{"formula": "BaSnZrTiO6", "sg": "F-43m", "xc": "rSCAN", "remark": "doubtful: it includes the strain energy of another functional's geometry", "formation energy per atom [eV/atom]": -3.00}
{"formula": "GaTe", "case": "sheet", "xc": "optB88-vdW", "remark": "without LO-TO splitting", "maximum zone-center phonon frequency (no LO-TO splitting) [cm⁻¹]": 285}
{"formula": "PbSi2", "sg": "P3m1", "xc": "PBEsol", "density of states within about 0.2 eV of the Fermi energy [states/eV per atom]": 0.106}
{"formula": "WMo2ReS8", "sg": "Pmm2", "case": "-2.4% uniaxial deformation along [010]", "xc": "GFN1-xTB (tight binding)", "remark": "doubtful: it relaxed to a cell whose proportions differ from the given one's by over 8%", "density of states within about 0.4 eV of the Fermi energy [states/eV per atom]": 0.212, "strain energy Es [meV per atom]": 2.827, "uniaxial stress (tension positive) [GPa]": -2.312}
{"formula": "FeGaO2I2", "case": "sheet", "xc": "PBEsol", "remark": "doubtful: the gap is so narrow that the bands may be crossed or inverted", "calculated bandgap energy [eV]": 0.03}
{"formula": "PbCdO2", "sg": "P4/nmm", "xc": "WC", "me* [m0]": 0.49}
{"formula": "TiCo2Al", "sg": "P4/mmm", "case": "-2.4% uniaxial strain along [001]", "xc": "PBE", "average volume per atom [Å³/atom]": 12.3}
{"formula": "In3GaAl2P6", "sg": "P3m1", "xc": "PET-OMat-S+D3(BJ) (machine-learned potential)", "elastic constant C44 [GPa]": 32.41, "ν (Hill average)": 0.283, "HV (empirical estimate) [GPa]": 5.639, "longitudinal sound speed in the polycrystalline material [km/s]": 5.574, "polycrystalline shear wave velocity [km/s]": 3.067, "elastic-constant Debye temperature TD [K]": 358.9}